First-principles data

PBEsol on HSE06 geometries run on monoclinic hafnium(IV) oxide (P2₁/c, no. 14), W-on-Hf substitution next to an O vacancy, charge 0, spin 1, on the O site with 4 Hf at a mean 2.20 Å, about C1 symmetry, nucleus: Hf with 6 O at 2.02 to 2.24 Å, 3.36 Å from the atom with the most spin (remark: hardly checked against measurements for such a metal; the isotropic part lacks core polarization) finished: A_iso(¹⁷⁷Hf) = -7.19 MHz, ¹⁷⁷Hf anisotropic hyperfine parameter b (A∥ = a + 2b) = -0.38 MHz
DD-PBE0 on HSE06 geometries run on ordered Hf₀.₅Zr₀.₅O₂ (Pc, no. 7), F-on-O substitution next to a La-on-Zr substitution, polar orthorhombic phase, Hf and Zr in alternate (001) planes, charge +1, spin 1/2, on the O site with 2 Hf and 1 Zr at a mean 2.11 Å, about C1 symmetry, nucleus: Hf with 7 O at 2.02 to 2.27 Å, 4.02 Å from the atom with the most spin (remark: a lower, rearranged state exists; the isotropic part lacks core polarization) finished: A_iso(¹⁷⁷Hf) = 14.5 MHz, ¹⁷⁷Hf anisotropic hyperfine parameter b (A∥ = a + 2b) = 5.19 MHz
r2SCAN on HSE06 geometries run on zircon-type hafnium(IV) silicate, Sc-on-Hf substitution, charge 0, spin 1/2, about C1 symmetry, nucleus: Hf with 8 O at 2.07 to 2.30 Å, 2.16 Å from the atom with the most spin (remark: a lower, rearranged state exists; the isotropic part lacks core polarization) finished: A_iso(¹⁷⁷Hf) = -14.8 MHz, ¹⁷⁷Hf anisotropic hyperfine parameter b (A∥ = a + 2b) = -0.58 MHz